First-principles data

ScTe₂Tl (P4/mmm, tetragonal) by DFT-PBEsol → lowest optical phonon at the zone centre (negative if imaginary) -122.8 cm⁻¹